DFT (r2SCAN) gives the (10-11) surface of Pt2ThO6 (P-31m) an E_surf of 1.47 J/m^2.